Calculated properties

crystal  space group  case  theory  remark  result
FrLaF4  Pnma  -  r2SCAN meta-GGA  -  ⟨γ⟩_Wulff 0.34 J/m²; area fraction of the dominant facet family in the Wulff shape 34 %; Wulff shape flatness 1.22; Wulff shape elongation 1.16; particle sphericity from the Wulff construction 0.90; nanoparticle formation energy (size 5 nm) -3.891 eV atom⁻¹
PtIn  Pm-3m  (111) surface  r2SCAN meta-GGA  -  WF 4.53 eV
LiAlAs  P-3m1  -  r2SCAN meta-GGA  -  magnetic moment per atom 0.00 Bohr magnetons per atom
Ti3VReNiO  I41md  -  r2SCAN meta-GGA  the magnetic order is undecided  magnetic moment per atom 0.13 Bohr magnetons per atom
AlGeTeY  P3̄m1, No. 164  (0001) face  r2SCAN+rVV10  -  WF 5.70 eV
VGaAl2  I4/mmm  (111) surface  r2SCAN+rVV10  -  γ_surf 2.00 J/m²
InGeSiAs  I212121  -  r2SCAN meta-GGA  -  formation energy per atom -0.09 eV atom⁻¹
B₂V  R3̄m, No. 166  (011̄5) face  r2SCAN meta-GGA  -  γ_surf 2.85 J/m²
O₁₄V₂W₃  Pmmn, No. 59  -  r2SCAN+D4  -  density 5.81 g/cm³; decomposition energy ΔEd (compound minus competing phases) 19 meV/atom
SrCaTi2O6  Pmn21  -  HSE06 hybrid DFT  -  cell volume per atom 11.5 Å3/atom
Li₂Mo₂O₁₀U  P1̄, No. 2  -  HSE06 hybrid DFT  -  computed bandgap 4.62 eV
Ca₃MnMo₃NaO₁₆  P4̄, No. 81  (001) face  HSE06, as a correction to r2SCAN+rVV10  from the mean of two faces 0.4 eV apart  HSE06 ionisation potential (IP) 8.24 eV; HSE06 electron affinity of the most stable surface 5.98 eV